Computed values

Within r²SCAN, Ga3SiCP3 [Pm] is found to have a mean electron effective mass of 0.24 m_e.